Computed values

## gaseous W(OMe)4, name: tetramethoxotungsten
ωB97M-V//ωB97X-D3(BJ) results
W 5d share of the extra electron's orbital in the relaxed anion: 80 %
O 2p share of the extra electron's orbital in the relaxed anion: 10 %
root-mean-square radius of the extra electron's orbital in the relaxed anion: 1.4 Å

## gaseous WH4, name: tungsten tetrahydride
ωB97M-V//ωB97X-D3(BJ) results
W 5d share of the extra electron's orbital in the relaxed anion: 69 %
H 1s share of the extra electron's orbital in the relaxed anion: 24 %
share of the extra electron's orbital in the relaxed anion that lies outside the free atoms' occupied shells: 8 %
root-mean-square radius of the extra electron's orbital in the relaxed anion: 1.8 Å

## gaseous WF4Cl2, name: dichlorotetrafluorotungsten
ωB97M-V//ωB97X-D3(BJ) results
W 5d share of the extra electron's orbital in the relaxed anion: 63 %
Cl 3p share of the extra electron's orbital in the relaxed anion: 18 %
F 2p share of the extra electron's orbital in the relaxed anion: 14 %
share of the extra electron's orbital in the relaxed anion that lies outside the free atoms' occupied shells: 5 %
root-mean-square radius of the extra electron's orbital in the relaxed anion: 1.6 Å

## gaseous WF4(OH), name: tetrafluoro(hydroxo)tungsten
ωB97M-V//ωB97X-D3(BJ) results
remark: a ground state's spin is unsure
W 5d share of the extra electron's orbital in the relaxed anion: 72 %
F 2p share of the extra electron's orbital in the relaxed anion: 22 %
share of the extra electron's orbital in the relaxed anion that lies outside the free atoms' occupied shells: 6 %
root-mean-square radius of the extra electron's orbital in the relaxed anion: 1.3 Å